Computed values

optB88-vdW predicts that a (110)-oriented film of YScAgCu (about 10 Å thick, with La for the outermost Y) has an electronic density of states near the Fermi level (within about 0.2 eV) of 0.967 states/eV per atom.
r²SCAN predicts that the (100) face of TiRhPtZn (space group I-4m2, No. 119) (8.0 Å film) has an electronic density of states near the Fermi level (within about 0.2 eV) of 0.717 states/eV per atom.
r²SCAN gives LaRh2P2 (space group I4/mmm) an electronic density of states near the Fermi level (within about 0.2 eV) of 0.400 states/eV per atom.
HSE gives the (10-11) surface of Pt4Ag (space group R-3m) (9.5 Å film) an electronic density of states near the Fermi level (within about 0.2 eV) of 0.901 states/eV per atom.
r²SCAN predicts that the (10-10) face of CaCuBi (space group P-62m, No. 189) (18.6 Å film) has an electronic density of states near the Fermi level (within about 0.2 eV) of 0.023 states/eV per atom.
HSE predicts that the (110) face of TaPd (space group P4/mmm, No. 123) (9.8 Å film) has an electronic density of states near the Fermi level (within about 0.2 eV) of 0.733 states/eV per atom.
DFT-LDA predicts that the (110) face of MnAu<sub>2</sub>Ga (space group Fm-3m, No. 225) (4.5 Å film) has an electronic density of states near the Fermi level (within about 0.2 eV) of 0.541 states/eV per atom and a maximum local spin moment of 4.012 μ_B.
GGA-PBEsol gives the (10-11) face of Pd<sub>4</sub>Ag (space group R-3m, No. 166) (4.8 Å film) (remark: doubtful) an electronic density of states near the Fermi level (within about 0.2 eV) of 1.679 states/eV per atom.
r2SCAN+D3(BJ)+SOC gives the (0001) surface of Ta (space group P63/mmc) (5.0 Å film) an electronic density of states near the Fermi level (within about 0.2 eV) of 1.574 states/eV per atom.
MGGAC gives Hf<sub>2</sub>ZrNbN<sub>4</sub> (space group P-6m2, No. 187) an electronic density of states near the Fermi level (within about 0.2 eV) of 0.361 states/eV per atom.
r2SCAN+SOC predicts that Ge<sub>3</sub>C<sub>2</sub> (space group Imm2, No. 44) has an electronic density of states near the Fermi level (within about 0.2 eV) of 0.049 states/eV per atom.
r2SCAN+rVV10 gives Zr<sub>2</sub>FeSi<sub>2</sub> (space group P4/mbm, No. 127) an electronic density of states near the Fermi level (within about 0.2 eV) of 0.627 states/eV per atom.